| formula | space group | case | experiment | method | remark | result |
|---|---|---|---|---|---|---|
| Au1 Si1 Sm1 | P4/nmm | - | - | MACE-MPA-0 (machine-learned potential) | - | elastic constant C44 43.80 GPa |
| Ag2 Cu4 Ni1 Pt1 | P4/mmm | -1.2% biaxial strain in the (001) plane | - | PBEsol | - | volume 12.9 Å³ per atom |
| Mg1 O7 Sn6 | C2/m | on the lattice of MgZn6O7 | - | LDA | - | density of states within about 0.4 eV of the Fermi level 0.235 states/eV per atom |
| VCr2Ta3C6 | P3 | - | - | LDA | doubtful: it includes the strain energy of another functional's geometry | formation energy 0.07 eV per atom |
| Bi1 Ga1 O4 | P3121 | +1.5% biaxial strain in the (0001) plane | - | SevenNet-l3i5+D3(BJ) (machine-learned potential) | - | volume 15.5 Å³ per atom |
| Ag1 O3 V1 | Fd-3m | - | - | HSE06 | - | calculated smallest direct gap 2.269 eV |
| Al3 O6 Ti1 | R3 | +2.25% biaxial strain in the (0001) plane, other dimensions held | - | PBEsol | - | mean distance to the nearest neighbour 1.918 Å; shortest distance from O to its first shell of neighbours 1.892 Å; longest distance from O to its first shell of neighbours 2.129 Å |
| Te2 W1 | - | free-standing 2D crystal, +1% biaxial strain in its plane | - | MACE-MPA-0 (machine-learned potential) | without LO-TO splitting | highest zone-center phonon 232 cm⁻¹ |
| B2 Cu2 O6 Sr1 | I4/mcm | +3% biaxial strain in the (100) plane | - | PBE | not the ground state; doubtful | magnetic moment 0.00 μB per atom |
| Al1 Cu1 | R-3m | - | - | LDA | - | density of states within about 0.2 eV of the Fermi level 0.328 states/eV per atom |
| Bi4 Se1 Te5 | - | free-standing 2D crystal, -1% uniaxial strain along a shortest lattice vector | - | PBE | - | calculated smallest direct gap 1.194 eV |
| La1 O6 Pb2 Ta1 | C2/m | +3% biaxial strain in the (001) plane | - | PBE | - | calculated smallest direct gap 1.922 eV |
| Ga1 N6 Y5 | Amm2 | - | - | r2SCAN | - | electron effective mass 0.32 electron masses |
| NiGa2Te4 | P-42m | - | - | PET-OMat-S (machine-learned potential) | - | formation energy -0.22 eV per atom |
| wurtzite CdS | - | - | band gap = 2.42 eV (bulk) | mBJ | - | calculated smallest direct gap 2.692 eV |
| B1 N2 Sc1 | Cm | - | - | PBE | - | formation energy -0.69 eV per atom |
| Ir1 Ni1 Pt2 Si4 | Pm | at 8 GPa | - | PBE | - | longest distance from Pt to its first shell of neighbours 2.897 Å; change in volume -3.884 % |
| As1 Ga1 In2 N2 | P3m1 | - | - | LDA | - | calculated band gap 0.00 eV |
| Al4PAs3 | Fmm2 | - | - | SCAN | - | calculated band gap 1.70 eV |
| Ge1 Mo1 Si7 W3 | Pm | - | - | PBEsol | - | volume 13.6 Å³ per atom |
| Mg1 O2 Zn1 | R3m | - | Mg0.5Zn0.5O (alloy): band gap = 4.5 eV (film, metastable solid solution) | r2SCAN | - | calculated band gap 2.22 eV |
| Mn1 Se1 | R-3m | - | Mn1 Se1 (NaCl type, Fm-3m): band gap = 2.5 eV | LDA | doubtful: the gap is so narrow that the bands may be crossed or inverted | calculated band gap 0.05 eV |
| NbC | F-43m | - | NbC (Fm-3m): zone-centre TO phonon = 17 THz (zone-centre optical mode, TO and LO not distinguished) | PBEsol | without LO-TO splitting | highest zone-center phonon 601 cm⁻¹ |
| bismuthinite (Bi2S3) | Pnma | -2.4% biaxial strain in the (001) plane | - | PBE+D3(BJ) | - | energy relative to the unstrained cell 8.254 meV/atom; mean in-plane stress, positive in tension -2.255 GPa |